CoPt2Cu in I4/mmm | EAM (force field) | bulk modulus: 215 GPa
Zr3Sb4 in I4/mmm | GGA-PBEsol | bulk modulus: 85 GPa
neptunium antimonide in Fm-3m | r²SCAN (remark: doubtful) | bulk modulus: 86 GPa
In2Ga3AlP4Sb2 in Cm | PET-MAD-S 1.6 (machine-learned potential) | bulk modulus: 62 GPa
Sc2InGa2N5 in C2/m | GGA-PBEsol | bulk modulus: 205 GPa
ZrNi3Ge2 in P63/mmc | MACE-MPA-0 (machine-learned potential) | bulk modulus: 165 GPa
TaNbVW9 in Imm2 | r²SCAN | bulk modulus: 287 GPa
Sr3Au2In7 in C2/m | PET-MAD-S 1.6 (machine-learned potential) | bulk modulus: 47 GPa
Nb4Cr4Sn in Imm2 | PET-OMat-S (machine-learned potential) | bulk modulus: 173 GPa
Ni2SnAs in Pmmn | GGA-PBEsol | bulk modulus: 142 GPa
Cd4Zn2S3Te3 in Cm | PET-OMAD-S (machine-learned potential) | bulk modulus: 49 GPa
Au4Al3 in I4/mmm | GGA-PBEsol | bulk modulus: 137 GPa
Ca2Zn7In in P-4m2 | GGA-PBEsol | bulk modulus: 61 GPa
HfSc5Ru4Ni2 in I4/mmm | MACE-MPA-0 (machine-learned potential) | bulk modulus: 140 GPa
Hf3ZrC2Sn2 in P3m1 | PET-MAD-S 1.6 (machine-learned potential) | bulk modulus: 117 GPa
K2N2F in C2/m | PET-MAD-S 1.6 (machine-learned potential) | bulk modulus: 26 GPa
GaAl3As3Sb in Amm2 | MACE-MPA-0 (machine-learned potential) | bulk modulus: 66 GPa
MgCo2AsP in Fmm2 | r²SCAN | bulk modulus: 142 GPa
AlBPSb in P3m1 | PET-OMAD-S (machine-learned potential) | bulk modulus: 87 GPa
Ca2Zn3Al in Cm | GGA-PBEsol | bulk modulus: 52 GPa
Al4P3As in P3m1 | PET-OMat-S+D3(BJ) (machine-learned potential) | bulk modulus: 85 GPa
Ir3Co4 in R-3m | SevenNet-l3i5 (machine-learned potential) | bulk modulus: 282 GPa
Si8SeS3 in Cm | r2SCAN+rVV10 | bulk modulus: 40 GPa
Mg12Zn2InGa3 in P-6 | SevenNet-0 (machine-learned potential) | bulk modulus: 41 GPa